a free-standing (111) film of 5 cation layers cut from monoclinic (P21/c) ZrO2, at -3% biaxial strain, bare
functional: r²SCAN+rVV10
remark: not checked against measurements
avg. bond length of surface O (CN = 2): 1.99 Å
average q_Bader of surface O bound to 2 cations: -1.26 e
avg. bond length of surface O (CN = 3): 2.14 Å
average q_Bader of surface O bound to 3 cations: -1.34 e
avg. bond length of surface O (CN = 4): 2.19 Å
average q_Bader of surface O bound to 4 cations: -1.35 e